DFT results

crystal, symmetry, case, method, remark, result
LiRhPtBi, F4̄3m, 3 GPa, DFT-PBEsol, -, Fermi velocity averaged over the Fermi surface 2.910 10⁵ m/s
HgIn, P6̄m2, -, DFT-r2SCAN, doubtful, Fermi velocity averaged over the Fermi surface 12.50 10⁵ m/s
MgPb, Pmma, -1.5% (001) biaxial strain, DFT-PBE, -, Fermi velocity averaged over the Fermi surface 10.99 10⁵ m/s; strain energy per atom 1.672 meV/atom; average in-plane stress (σ_xx + σ_yy)/2 (tensile > 0) -0.994 GPa
CuBr₂, P4/mmm, -, DFT-r2SCAN, -, Fermi velocity averaged over the Fermi surface 5.139 10⁵ m/s
ordered MnS₀.₅Se₀.₅, P3m1, -, TPSS, not the ground state, Fermi velocity averaged over the Fermi surface 1.584 10⁵ m/s; maximum atom-resolved spin moment 4.364 Bohr magnetons
In₂NAs, P3m1, -, DFT-PBE, doubtful, Fermi velocity averaged over the Fermi surface 3.728 10⁵ m/s
Ag3In, P-3m1, "+2.4% biaxial strain in the (0001) plane, other dimensions held", LAK, doubtful, Fermi velocity averaged over the Fermi surface 11.64 10⁵ m/s
body-centered cubic Au, -, -, DFT-PBE, doubtful, Fermi velocity averaged over the Fermi surface 13.89 10⁵ m/s
PbSnBi2, R3m, at 6 GPa, DFT-PBE, doubtful, Fermi velocity averaged over the Fermi surface 9.837 10⁵ m/s
LiIr, P6̄m2, -, DFT-PBE, doubtful, Fermi velocity averaged over the Fermi surface 4.831 10⁵ m/s
simple cubic Sb, -, 8 GPa, DFT-PBE, -, Fermi velocity averaged over the Fermi surface 16.61 10⁵ m/s
NaTlSe₂, I4̄m2, -, DFT-r2SCAN, doubtful, Fermi velocity averaged over the Fermi surface 8.201 10⁵ m/s
AgGaO₂, R3m, -, DFT-PBEsol, -, Fermi velocity averaged over the Fermi surface 1.309 10⁵ m/s
ZrN, P6₃/mmc, -, DFT-r2SCAN, doubtful, Fermi velocity averaged over the Fermi surface 4.645 10⁵ m/s
Bi₂CuSn, Pm, same cell size and shape as In₂CuSn, DFT (LDA), doubtful, Fermi velocity averaged over the Fermi surface 8.981 10⁵ m/s
SiAl₂, P3̄m1, same cell size and shape as GaAl₂, SCAN, doubtful, Fermi velocity averaged over the Fermi surface 13.11 10⁵ m/s
CdFeOS, R3m, -, DFT-PBEsol, -, Fermi velocity averaged over the Fermi surface 1.889 10⁵ m/s; DOS spin polarization near E_F -54.13 %; maximum atom-resolved spin moment 3.261 Bohr magnetons
CuCd, Pm3̄m, -, DFT-PBEsol, doubtful, Fermi velocity averaged over the Fermi surface 13.36 10⁵ m/s
CuAl₃, Pm3̄m, -, DFT-PBE, doubtful, Fermi velocity averaged over the Fermi surface 12.78 10⁵ m/s
L12 TiPd₃, -, -, DFT-PBE, -, Fermi velocity averaged over the Fermi surface 2.373 10⁵ m/s; direction-averaged Drude plasma frequency 2.554 eV; mean ρ_0 × λ over crystal directions 32.08 10⁻¹⁶ Ω m²
YCd, Pm-3m, on the lattice of YZn, optB88-vdW, -, Fermi velocity averaged over the Fermi surface 2.515 10⁵ m/s
AuAg, Pm3̄m, -, vdW-DF, doubtful, Fermi velocity averaged over the Fermi surface 11.96 10⁵ m/s; energy relative to the CuPt-type phase 6.31 meV/atom
Eu₂HgIn, Fm3̄m, -, DFT-r2SCAN, -, Fermi velocity averaged over the Fermi surface 2.372 10⁵ m/s; maximum atom-resolved spin moment 6.517 Bohr magnetons
Ir3In, Pm-3m, -, DFT (LDA), doubtful, Fermi velocity averaged over the Fermi surface 3.196 10⁵ m/s
α-Ta₂C, -, -1% (0001) biaxial strain, DFT-PBE, doubtful, Fermi velocity averaged over the Fermi surface 4.157 10⁵ m/s
NiCu, Pm-3m, at 12 GPa, DFT-PBEsol, -, Fermi velocity averaged over the Fermi surface 2.213 10⁵ m/s; maximum atom-resolved spin moment 0.164 Bohr magnetons
B2 HfCo, Pm3̄m, -, DFT-PBEsol, not the ground state, Fermi velocity averaged over the Fermi surface 3.657 10⁵ m/s; DOS spin polarization near E_F -10.58 %
YGe, Cmcm, same cell size and shape as ScGe, DFT-PBE, doubtful, Fermi velocity averaged over the Fermi surface 4.732 10⁵ m/s
awaruite (FeNi₃), -, "ε_[001] = +0.5%, uniaxial", optB88-vdW, doubtful, Fermi velocity averaged over the Fermi surface 2.950 10⁵ m/s
TiMoN₂, P3̄m1, -, DFT-PBE, doubtful, Fermi velocity averaged over the Fermi surface 3.369 10⁵ m/s
AuIn, Fm3̄m, -, PBE+D3, doubtful, Fermi velocity averaged over the Fermi surface 13.21 10⁵ m/s
AsAlNSb, P3m1, on the lattice of InAlNSb, DFT (LDA), doubtful, Fermi velocity averaged over the Fermi surface 7.246 10⁵ m/s